Al3GaB2P6 in C2, Te atom occupying a P lattice site (Te_P) (next to 2 Al and 2 B), 1 of 18 replaced
functional: r²SCAN
unit-cell edge length a: 5.173 angstrom
lattice constant b: 15.93 angstrom
lattice constant c: 5.172 angstrom
mean dopant-site bond length (CN = 4): 2.495 angstrom
lattice volume change on a per-atom basis: 2.193 %

K2P3 in Fddd, neutral K self-interstitial (K_i), 40-atom simulation cell, P-rich chemical potentials
functional: PET-OMat-S (machine-learned potential)
E_f: 1.59 eV

Sn5In4 in C2/m
functional: PET-MAD-S 1.6 (machine-learned potential)
remark: doubtful: it relaxed to a cell whose proportions differ from the given one's by over 8%
lowest zone-center optical phonon frequency (negative if imaginary): 21.56 cm-1

HgCd2S2Te in Imm2, (100) surface plane, slab thickness = 12.9 Å
functional: MGGAC
ionization potential: 6.09 eV

FeRuLaSi2 in I-4m2, (100) surface plane, slab thickness = 6.2 Å
functional: PBEsol+DMFT
maximum dynamically screened moment of a d shell in the paramagnetic state: 1.836 μB
maximum instantaneous local moment of a d shell: 2.272 μB

LaScVAsO8 in I-4m2
functional: DFT-LDA
remark: doubtful: it includes the strain energy of another functional's geometry
E_f: -2.93 eV per atom

Cs2SbSnH in P-1, neutral Sb self-interstitial (Sb_i), 30 atoms/cell
functional: HSE
calculated widest gap in the density of states around E_F: 0.700 eV
calculated E_gap (HOMO-LUMO): 0.448 eV
total magnetic moment per cell: 1 μB
max. atomic spin moment m_s: 0.259 μB

AlScO3 perovskite in Pnma, Sn atom occupying a Sc lattice site (Sn_Sc), 1 of 8 replaced
functional: r²SCAN
total magnetic moment per cell: 1 μB
max. atomic spin moment m_s: 0.224 μB